First-principles data

1. RbInGeCl6 (P3), no spin: r2SCAN crystal density 2.81 g/cc, cohesive energy (E<sub>coh</sub>) 3.07 eV atom⁻¹
2. FeF<sub>3</sub> (P2<sub>1</sub>/m): r2SCAN+U crystal density 3.39 g/cc, energy above the convex hull of competing phases 8 meV/atom; vs experiment: FeF3 (D0_12, R-3c): density = 3.52 g/cm³
3. Ag<sub>2</sub>ZnCoS<sub>3</sub> (Pm): r2SCAN+rVV10 crystal density 5.90 g/cc, energy above the convex hull of competing phases 70 meV/atom, cohesive energy (E<sub>coh</sub>) 3.62 eV atom⁻¹, density of states at the Fermi level 0.08 per eV per atom
4. MgHg<sub>7</sub>Te<sub>8</sub> (F-43m): r2SCAN+rVV10 crystal density 7.35 g/cc, energy above the convex hull of competing phases 7 meV/atom, cohesive energy (E<sub>coh</sub>) 1.95 eV atom⁻¹, density of states at the Fermi level 0.00 per eV per atom
5. La<sub>2</sub>PdIrO<sub>6</sub> (C2/c): r2SCAN crystal density 8.27 g/cc, energy above the convex hull of competing phases 126 meV/atom, cohesive energy (E<sub>coh</sub>) 5.79 eV atom⁻¹
6. SrSnTa<sub>2</sub>O<sub>8</sub> (C2/c), without spin polarization: r2SCAN+rVV10 crystal density 7.68 g/cc, cohesive energy (E<sub>coh</sub>) 6.66 eV atom⁻¹
7. Mg<sub>4</sub>TaN<sub>4</sub> (P-1): r2SCAN crystal density 5.26 g/cc, energy above the convex hull of competing phases 77 meV/atom, cohesive energy (E<sub>coh</sub>) 4.83 eV atom⁻¹, density of states at the Fermi level 0.13 per eV per atom
8. Ni4N (Pm-3m): PBEsol crystal density 8.34 g/cc, density of states at the Fermi level 1.51 per eV per atom
9. YPdPt<sub>6</sub>Al<sub>4</sub> (P-6m2): r2SCAN crystal density 12.68 g/cc, energy above the convex hull of competing phases 101 meV/atom, cohesive energy (E<sub>coh</sub>) 5.75 eV atom⁻¹, density of states at the Fermi level 0.27 per eV per atom
10. Li<sub>2</sub>AgF<sub>6</sub> (C2/m): r2SCAN crystal density 4.10 g/cc, energy above the convex hull of competing phases 17 meV/atom, cohesive energy (E<sub>coh</sub>) 3.22 eV atom⁻¹
11. Cs<sub>3</sub>CdO<sub>2</sub>(NO<sub>3</sub>) (P-1): r2SCAN crystal density 4.46 g/cc, energy above the convex hull of competing phases 29 meV/atom, cohesive energy (E<sub>coh</sub>) 3.34 eV atom⁻¹
12. Cd<sub>3</sub>Co<sub>3</sub>Fe<sub>2</sub>O<sub>12</sub> (Ia-3d): r2SCAN+U crystal density 5.89 g/cc, energy above the convex hull of competing phases 98 meV/atom
13. Cr2V3S4 (Cm): r2SCAN crystal density 4.45 g/cc, energy above the convex hull of competing phases 170 meV/atom, cohesive energy (E<sub>coh</sub>) 4.56 eV atom⁻¹, density of states at the Fermi level 0.37 per eV per atom
14. Mn<sub>2</sub>NiCu<sub>5</sub> (P4/mmm): r2SCAN crystal density 8.35 g/cc, energy above the convex hull of competing phases 54 meV/atom, cohesive energy (E<sub>coh</sub>) 3.86 eV atom⁻¹, density of states at the Fermi level 0.40 per eV per atom
15. MnWO4 (P2/c): r2SCAN+U crystal density 7.22 g/cc, energy above the convex hull of competing phases -96 meV/atom; vs experiment: density = 7.1 g/cm³ (huebnerite)
16. K2Ti5Se8 (P2/m): r2SCAN crystal density 4.73 g/cc, energy above the convex hull of competing phases 42 meV/atom, cohesive energy (E<sub>coh</sub>) 4.40 eV atom⁻¹, density of states at the Fermi level 0.27 per eV per atom
17. YMn3Au2 (P6/mmm): r2SCAN crystal density 9.49 g/cc, energy above the convex hull of competing phases 91 meV/atom, cohesive energy (E<sub>coh</sub>) 3.84 eV atom⁻¹, density of states at the Fermi level 0.47 per eV per atom
18. CoGaAl (P2/m): r2SCAN crystal density 5.99 g/cc, energy above the convex hull of competing phases 41 meV/atom, cohesive energy (E<sub>coh</sub>) 4.04 eV atom⁻¹, density of states at the Fermi level 0.27 per eV per atom
19. TaNb<sub>2</sub>Te<sub>5</sub> (C2/m): rev-vdW-DF2 crystal density 7.94 g/cc, density of states at the Fermi level 0.46 per eV per atom
20. CuFeO<sub>2</sub> (P-1): r2SCAN+U crystal density 4.82 g/cc; vs experiment: CuFeO2 (delafossite, R-3m): density = 5.41 g/cm³ (natural mineral)
21. Ti<sub>2</sub>MoFe<sub>6</sub> (P6<sub>3</sub>/mmc): r2SCAN crystal density 7.37 g/cc, energy above the convex hull of competing phases 70 meV/atom, cohesive energy (E<sub>coh</sub>) 4.85 eV atom⁻¹, density of states at the Fermi level 0.80 per eV per atom
22. Cu<sub>4</sub>ZnO<sub>3</sub> (P2/m): r2SCAN crystal density 6.81 g/cc, cohesive energy (E<sub>coh</sub>) 3.93 eV atom⁻¹, density of states at the Fermi level 0.146 per eV per atom
23. Rh3Te8 (P21/c): r2SCAN crystal density 8.04 g/cc, energy above the convex hull of competing phases 6 meV/atom, cohesive energy (E<sub>coh</sub>) 3.52 eV atom⁻¹, density of states at the Fermi level 0.41 per eV per atom
24. Ta<sub>3</sub>W (P4/nmm): r2SCAN crystal density 17.32 g/cc, energy above the convex hull of competing phases 13 meV/atom, cohesive energy (E<sub>coh</sub>) 8.01 eV atom⁻¹, density of states at the Fermi level 1.05 per eV per atom
25. Nb<sub>5</sub>CdGa<sub>3</sub> (P6<sub>3</sub>/mcm): r2SCAN+rVV10 crystal density 8.56 g/cc, energy above the convex hull of competing phases 165 meV/atom, cohesive energy (E<sub>coh</sub>) 5.14 eV atom⁻¹, density of states at the Fermi level 0.55 per eV per atom
26. Ir<sub>3</sub>V<sub>2</sub>O<sub>10</sub> (P4<sub>2</sub>/mnm): r2SCAN crystal density 9.03 g/cc, energy above the convex hull of competing phases 26 meV/atom, cohesive energy (E<sub>coh</sub>) 5.55 eV atom⁻¹
27. Y2TiO5(O2) (P-1): r2SCAN+rVV10 crystal density 4.09 g/cc, energy above the convex hull of competing phases 78 meV/atom, cohesive energy (E<sub>coh</sub>) 6.32 eV atom⁻¹
28. Ba<sub>2</sub>AgAu<sub>6</sub> (C2/m): r2SCAN crystal density 11.59 g/cc, energy above the convex hull of competing phases 24 meV/atom, cohesive energy (E<sub>coh</sub>) 3.61 eV atom⁻¹, density of states at the Fermi level 0.31 per eV per atom
29. SnO<sub>2</sub> (I-42d): r2SCAN+U crystal density 3.73 g/cc; vs experiment: SnO2 (cassiterite, P42/mnm): density = 6.992 g/cm³ (X-ray density)
30. L12 ScAl<sub>3</sub>: PBEsol crystal density 3.10 g/cc, energy above the convex hull of competing phases -100 meV/atom, density of states at the Fermi level 0.32 per eV per atom; vs experiment: density = 3.032 g/cm³ (X-ray density)
31. Ac<sub>4</sub>Ni<sub>5</sub>Hf<sub>4</sub>Sn<sub>3</sub>Sb<sub>2</sub>F<sub>10</sub> (P3m1): HSE06 crystal density 9.18 g/cc, energy above the convex hull of competing phases 22 meV/atom
32. Fe<sub>7</sub>B<sub>3</sub> (P6<sub>3</sub>mc): r2SCAN crystal density 7.35 g/cc, energy above the convex hull of competing phases 67 meV/atom, cohesive energy (E<sub>coh</sub>) 5.28 eV atom⁻¹, density of states at the Fermi level 0.36 per eV per atom